Q: What does rev-vdW-DF2 give for an adlayer of Cp on Ni/Si-terminated NiSi(010) (axes b < a < c) (slab cell with a surface area of 1.73 nm²) (remark: not checked against measurements)?
A: The average formation energy per adsorbate with respect to CH4 and H2 gases, 0.6 adsorbates/nm² is 4.12 eV, the average formation energy per adsorbate with respect to CH4 and H2 gases, 1.2 adsorbates/nm² is 4.24 eV, the average formation energy per adsorbate with respect to CH4 and H2 gases, 1.7 adsorbates/nm² is 4.30 eV, the average formation energy per adsorbate with respect to CH4 and H2 gases, 2.3 adsorbates/nm² is 4.45 eV, the average formation energy per adsorbate with respect to CH4 and H2 gases, 2.9 adsorbates/nm² is 4.69 eV and the average formation energy per adsorbate with respect to CH4 and H2 gases, 3.5 adsorbates/nm² is 4.94 eV.

Q: What does rev-vdW-DF2 give for CH2CHCHC adsorbed on Al-terminated γ-TiAl(110)?
A: The net QTAIM charge on the adsorbate is -2.41 e, the work function change upon adsorption at one adsorbate per 1.37 nm² is -0.20 eV and the highest harmonic vibrational frequency of the adsorbate is 3035 cm⁻¹.

Q: What does optB88-vdW//rev-vdW-DF2 give for Ta(N(CH3)2)/TaSi2(10-12) (Si-terminated) (remark: the same calculation in rev-vdW-DF2 missed its lab check)?
A: The formation energy referenced to solid Ta and gas-phase CH4, NH3 and H2 is 0.84 eV.

Task: estimate the r²SCAN result for Al-vacancy-assisted migration of Al-site In in w-AlN (path: the lowest for long-range travel within one plane, charge -3) (remark: a rival form or path lies close; not checked against measurements).
Answer: pressure derivative of the migration barrier, dE_m/dP -1.5 Å3, dE_m/dε for in-plane biaxial strain, (001) plane (ε > 0 in tension) 131 meV/%, minimum strain derivative of the migration barrier over orientations, uniaxial stress along [100] (tensile strain positive) -15 meV/% and max. dE_m/dε over orientations (uniaxial stress ∥ [100], tensile ε > 0) 159 meV/%

Task: estimate the PBEsol ΔSCF on HSE06 geometries result for a Si atom (bonded to 2 N at 1.74 to 1.79 Å and 2 Si at 2.39 to 2.40 Å; 0.7 Å into the Si from the interface) in a stack of Si2N2O/Si(001) interface (remark: atoms' shifts narrowly missed their lab check; one small model of the interface; the frozen core made Si's shifts 12% too large in test molecules).
Answer: ΔBE(Si 2p) vs. the mean in the Si interior 1.45 eV, initial-state component of the Si 2p chemical shift from the mean peak position inside the silicon 0.98 eV and final-state screening component of the Si 2p XPS shift from the mean line in the bulk-like region of the Si 0.47 eV

Task: estimate the RPBE on r2SCAN+rVV10 geometries result for one Al atom on a free-standing 1H-MoSe2 sheet with a MoSe3 vacancy complex cut from the top side, three Se neighbours of the missing Mo being absent (remark: the same calculation in r2SCAN+rVV10 missed its lab check).
Answer: binding energy at the most stable site, relative to the free atom (positive = bound) 3.78 eV, penetration transition-state energy vs. free atom -3.34 eV, energy change from an adatom on the pristine sheet to the most stable site -2.99 eV and saddle-point energy for permeation through the sheet, relative to an adatom on the pristine sheet -2.55 eV

Task: estimate the RPBE on rescaled r2SCAN geometries result for decohesion at a (111) layer of tellurium atoms substituting for aluminum in Al (space group Fm-3m, cubic) (1 Te per 4 primitive in-plane unit cells (planar density 3.63 × 10¹⁴ cm⁻²), electrically neutral cell, fracture plane between layers initially 2.30 Å apart) (remark: the same calculation in r2SCAN missed its lab check; the guests' form in the crystal is probably only metastable).
Answer: change in relaxed ideal work of fracture per Te atom (energy at the new surface minus that in the bulk, negative if embrittling) -2.21 eV and relative change in relaxed cleavage energy compared with the pristine crystal -81.9 %

Q: What does rev-vdW-DF2 give for the reaction RhCp(CO)2* → Rh(CO)2* + (Cp)* on Rh(111) precovered with 5.1 H per nm² (1.57 nm² cell) (remark: this method missed its lab check on clean surfaces' barriers; only an estimate, as no saddle converged; DFT didn't follow the whole path; the clean surface's value is doubtful; it binds differently on the clean surface)?
A: The ETS(covered) − ETS(clean), both relative to the gas phase is 0.13 eV.

Q: What does r2SCAN+rVV10 give for the reaction SiH3(NSi2H6) → SiH2(NSi2H6)* + H* on clean Cu(111) (in-plane cell area 0.88 nm²)?
A: The transition-state Bader charge of the reacting Cu atom is -0.04 e, the transition-state Bader charge of the reacting Si atom is 2.30 e and the transition-state Bader charge of the reacting H atom is -0.37 e.

Task: estimate the r²SCAN result for a Ga atom (bonded to 4 O; 3.65 Å from the defect) at interstitial H (charge -1; as a hydroxyl; nearest metals In at 2.8 Å, In at 2.8 Å, In at 2.9 Å, In at 3.0 Å and In at 3.1 Å) in amorphous In-Ga-Zn-O (In:Ga:Zn = 2:1:1) (remark: not checked against measurements; a learned potential made the glass; it may ionize in a larger cell; metals trap two of the electrons, and in HSE06 such forms are almost never as stable as charge +1; includes a lasting rearrangement of the glass; without the cell's charged background, about 0.2 eV higher per unit of positive charge; with the core hole its sign may differ).
Answer: initial-state Ga 1s core-level binding energy shift relative to the Ga average in the defect-free film -0.20 eV and initial-state Ga 1s core-level binding energy shift relative to the same atom in the defect-free structure -0.11 eV

Q: What does r2SCAN+rVV10 give for Pca2₁ Hf0.5Zr0.5O2 with 6.25% Ge on the cation sites ((111)-oriented film at +1% biaxial strain, single Hf15Zr15Ge2O64 special quasirandom structure)?
A: The average volume per cation is 33.76 Å3, the average polar distortion amplitude per anion, measured from the fluorite positions is 0.228 angstrom and the mean in-plane stress (tensile positive) is 2.5 GPa.

Q: What does HSE give for Al_Ga-H complex near the a-HfO2/a-InGa3Zn2O8 interface (1.1 angstroms inside the InGa3Zn2O8 (amorphous) from interface 1) (remark: one site in one model)?
A: The net magnetic moment (spin only) in charge state +1 is 0.00 Bohr magnetons.

Task: estimate the a collision-limit estimate on CCSD(T)//PBE0-D3(BJ) result for the gas-phase reaction [BiF3]2 → 2 BiF3 (remark: not checked against measurements).
Answer: upper-bound log10 k(p→∞) at 200 °C, with k in s⁻¹ 8.9, upper-bound log10 k(p→∞) at 300 °C, with k in s⁻¹ 10.5 and upper-bound log10 k(p→∞) at 400 °C, with k in s⁻¹ 11.6

Q: What does transition-state theory on RPBE with r2SCAN+rVV10's prefactor give for one ruthenium adatom on a 1×1 commensurate niobium overlayer two atomic layers thick on Mo(110) (remark: not checked against measurements; the added element's arrangement is assumed)?
A: The hopping rate per path in the easiest direction at 25 °C is 160000 s⁻¹, the hopping rate per path in the easiest direction at 100 °C is 4.1e+06 s⁻¹, the hopping rate per path in the easiest direction at 250 °C is 1.6e+08 s⁻¹ and the hopping rate per path in the easiest direction at 400 °C is 1.2e+09 s⁻¹.

Q: What does B2GP-PLYP-D3(BJ)//ωB97X-D3(BJ) give for the gas-phase dissociative ionization e⁻ + Si(nBu)Cl2 → Si(nBu)Cl⁺ + Cl + 2 e⁻ (remark: not checked against measurements)?
A: The thermochemical threshold at 0 K is 11.24 eV.

Task: estimate the r2SCAN-D4//ωB97X-D3(BJ) result for gaseous IrOF2⁺ (singlet, cation of: difluorooxoiridium).
Answer: Eel(S = 1) − Eel(S = 0) 0.11 eV